Calculated properties

## diamond(111), with one H on each top C atom, recoil ejection of CH from the surface, CH group with 3 C–C bonds to the solid and its C at 1.10 Å below the outermost atom, launched as a whole along the outward normal, 0.88 nm² surface cell, T = 0 K
r2SCAN meta-GGA results
remark: Bader's method divides the host's own bonds unreliably
pre-recoil Bader charge QB of the C that receives the kick: -0.01 e
mean partial charge from Bader analysis on the carbon attached to it before momentum transfer: 0.02 e

## 4H-SiC(000-1), with one H on each top C atom, recoil ejection of CH from the surface, recoil group: whole CH, direction: outward normal, C-Si bonds to surface: 3, depth of group's C below highest atom: 1.10 Å, cell: 0.98 nm², temperature: 0 K
r2SCAN meta-GGA results
remark: Bader's method divides the host's own bonds unreliably
pre-recoil Bader charge QB of the C that receives the kick: -2.09 e
mean partial charge from Bader analysis on the silicon attached to it before momentum transfer: 2.74 e